AuInO2 [#166] (in the AgInO2 lattice) was studied in DFT-PBEsol, where its lowest zone-centre optic mode frequency (negative when imaginary) equals 94.78 cm⁻¹.
Within DFT-r2SCAN, CaSF [#12] is found to have a lowest zone-centre optic mode frequency (negative when imaginary) of 101.8 cm⁻¹, a mean electronic dielectric constant ε∞ of 3.335 and a static refractive index n(0) averaged over directions of 1.826.
Within CHGNet 0.3.0 (machine-learned potential), PbV2O6 [#162] is found to have a lowest zone-centre optic mode frequency (negative when imaginary) of -161.6 cm⁻¹.
Within SevenNet-0 (machine-learned potential), KBe4As2P [#12] is found to have a lowest zone-centre optic mode frequency (negative when imaginary) of 48.44 cm⁻¹.
HgBr2 [#36] (pressurized to 3 GPa) was studied in optB88-vdW, where its lowest zone-centre optic mode frequency (negative when imaginary) equals 32.09 cm⁻¹.
Within PET-MAD-S 1.6 (machine-learned potential), Rb2SbSeCl5 [#107] is found to have a lowest zone-centre optic mode frequency (negative when imaginary) of 18.19 cm⁻¹.
C8H18N2O4 [#12] (pressurized to 1 GPa) was studied in rVV10, where its lowest zone-centre optic mode frequency (negative when imaginary) equals -109.0 cm⁻¹.
Within PET-OMAD-S (machine-learned potential), ordered PbMgS0.5Se1.5 [#99] is found to have a lowest zone-centre optic mode frequency (negative when imaginary) of 28.21 cm⁻¹.
Within SevenNet-l3i5 (machine-learned potential), InAl3NSb3 [R3m] is found to have a lowest zone-centre optic mode frequency (negative when imaginary) of 36.73 cm⁻¹.
TaNb6 [I4/mmm] was studied in DFT-PBEsol, where its lowest zone-centre optic mode frequency (negative when imaginary) equals 28.21 cm⁻¹.
Within DFT-r2SCAN, Cd3Hg2ZnTe6 [#156] is found to have a lowest zone-centre optic mode frequency (negative when imaginary) of 17.66 cm⁻¹.
Within BEEF-vdW, TbPtP [F-43m] is found to have a lowest zone-centre optic mode frequency (negative when imaginary) of 96.76 cm⁻¹.
Within SevenNet-0 (machine-learned potential), Fe5Al2 [#166] is found to have a lowest zone-centre optic mode frequency (negative when imaginary) of 134.4 cm⁻¹.
CaIn2S4 [#160] was studied in PET-OMAD-S+D3(BJ) (machine-learned potential), where its lowest zone-centre optic mode frequency (negative when imaginary) equals 26.74 cm⁻¹.
Within DFT-PBEsol, MgZrCoRh [#111] is found to have a lowest zone-centre optic mode frequency (negative when imaginary) of 111.1 cm⁻¹.
Ba5In [#123] was studied in PET-OMat-S (machine-learned potential), where its lowest zone-centre optic mode frequency (negative when imaginary) equals 27.37 cm⁻¹.
Within HSE06+D3(BJ), C2H12F6N2Si [#15] (pressurized to 3 GPa) (remark: doubtful: this method may have relaxed the cell to another structure than the given one) is found to have a lowest zone-centre optic mode frequency (negative when imaginary) of 39.54 cm⁻¹.
Within DFT-HSE06, Zr2NbMo3 [#166] is found to have a lowest zone-centre optic mode frequency (negative when imaginary) of 168.1 cm⁻¹.
V6NiPd [#200] was studied in SevenNet-l3i5 (machine-learned potential), where its lowest zone-centre optic mode frequency (negative when imaginary) equals 143.9 cm⁻¹.
Ag2FeCuP2O8 [#81] was studied in DFT-PBEsol, where its lowest zone-centre optic mode frequency (negative when imaginary) equals 37.65 cm⁻¹.
NaBaP [#216] was studied in BLYP, where its lowest zone-centre optic mode frequency (negative when imaginary) equals 135.0 cm⁻¹.
MgAlSc8Cd2Zn4 [#10] was studied in MACE-MPA-0 (machine-learned potential), where its lowest zone-centre optic mode frequency (negative when imaginary) equals 48.60 cm⁻¹.
Within Stillinger-Weber (force field), Cd7HgSeTe7 [R3m] is found to have a lowest zone-centre optic mode frequency (negative when imaginary) of 18.87 cm⁻¹.
Ti3Ru4Ge4 [Immm] was studied in PET-OMAD-S (machine-learned potential), where its lowest zone-centre optic mode frequency (negative when imaginary) equals 82.87 cm⁻¹.
CeV2 [P6/mmm] was studied in DFT-PBEsol, where its lowest zone-centre optic mode frequency (negative when imaginary) equals -98.22 cm⁻¹.
Within MACE-MPA-0 (machine-learned potential), Ba5Bi2OSe [#123] is found to have a lowest zone-centre optic mode frequency (negative when imaginary) of -43.09 cm⁻¹.
Sr4PBiO [I4mm] was studied in MACE-MPA-0+D3(BJ) (machine-learned potential), where its lowest zone-centre optic mode frequency (negative when imaginary) equals 52.16 cm⁻¹.
Within PET-OMat-S (machine-learned potential), Cs2ZrClBr5 [#107] is found to have a lowest zone-centre optic mode frequency (negative when imaginary) of 13.98 cm⁻¹.
Within PET-MAD-S 1.6 (machine-learned potential), ordered Zr0.5Ti0.5SiSe [#99] is found to have a lowest zone-centre optic mode frequency (negative when imaginary) of 122.3 cm⁻¹.
IrTeBr [#156] was studied in rev-vdW-DF2, where its lowest zone-centre optic mode frequency (negative when imaginary) equals 114.7 cm⁻¹.
Within DFT-PBEsol, Au2CuSb4 [#166] is found to have a lowest zone-centre optic mode frequency (negative when imaginary) of 23.02 cm⁻¹.
Within PET-MAD-S 1.6 (machine-learned potential), MgY3Rh3Zn2 [Amm2] is found to have a lowest zone-centre optic mode frequency (negative when imaginary) of 85.25 cm⁻¹.